Computed values

Compound & Space group & Method & Remark & Result \\
\hline
trigonal As2Te & No. 164 & r2SCAN+rVV10 & - & formation energy 0.05 eV/atom \\
orthorhombic PbTeS3 & No. 62 & r2SCAN+rVV10 & the crystal is unstable & negative of the reaction energy for O2 uptake 4.29 eV per molecule \\
rhombohedral Bi2Ga3Ni2 & No. 166 & PBE & - & formation energy -0.20 eV/atom \\
monoclinic FeK2SbSe4 & No. 12 & r2SCAN+rVV10 & - & formation energy -0.78 eV/atom \\